DFT results

[r²SCAN on HSE06 geometries] wurtzite aluminium nitride, Mo_Al, charge -1, spin 2, about C1 symmetry, nucleus: Al with 4 N at 1.86 to 1.91 Å, 3.13 Å from the atom with the most spin (remark: the isotropic part lacks core polarization): isotropic ²⁷Al hyperfine coupling a = 6.43 MHz, axial ²⁷Al hyperfine coupling b (A∥ = a + 2b) = 0.45 MHz